Computed values

| Crystal | Symmetry | Method | Energy of mixing from Mg2La3C and Mg2La3B in the Cmmm structure [meV/atom] |
|---|---|---|---|
| Mg<sub>4</sub>La<sub>6</sub>BC | C2/m | DFT-PBEsol | 1.079 |